Formula  Space group  Case  Theory  Remark  Surface energy [J/m²]  expt.
orthorhombic caesium lead bromide  #62  (010) surface plane, 9.1 Å thick film  optB88-vdW  doubtful: it includes the strain energy of another functional's geometry  0.36  -
In2GaAs3  P3m1  (11-20) surface, 8.4 Å film  PBE  doubtful: it includes the strain energy of another functional's geometry  0.43  -
P1 Sn1 Sr1  #129  (100) surface plane, 10.8 Å thick film  PET-OMAD-S (machine-learned potential)  -  0.72  -
Ge3 Pd1 Pt5  #38  (010) surface plane, 17.3 Å thick film  MACE-MPA-0 (machine-learned potential)  -  1.22  -
MgNi2O3  P-3m1  (10-10) surface, 7.7 Å film  PW91  doubtful: it includes the strain energy of another functional's geometry  2.33  -
Ge2 Mo1 Si4 W2  #42  (100) surface plane, 4.6 Å thick film  rev-vdW-DF2  doubtful: it includes the strain energy of another functional's geometry  2.06  -
ordered TiSi0.5Ge0.5  #31  (100) surface plane, 5.5 Å thick film  LDA  doubtful: it includes the strain energy of another functional's geometry  2.04  -
gamma-nickel  -  (110) surface plane, 8.6 Å thick film  PET-OMat-S (machine-learned potential)  -  2.45  Ni (Fm-3m): mean surface energy = 2.28 J/m² (solid-vapor surface)
vacancy-ordered double perovskite Rb2SnBr6  Fm-3m  (111) surface, 12.3 Å film  WC  doubtful: it includes the strain energy of another functional's geometry  0.10  -
ZrB12 (zirconium dodecaboride)  #225  (001) surface plane, 3.7 Å thick film  PBEsol  -  3.90  -
Pd2 Pt1  #139  (001) surface plane, 11.9 Å thick film  PW91  doubtful: it includes the strain energy of another functional's geometry  1.53  -
rock-salt strontium monotelluride  -  (110) surface plane, 9.4 Å thick film  PET-OMat-S (machine-learned potential)  -  0.54  -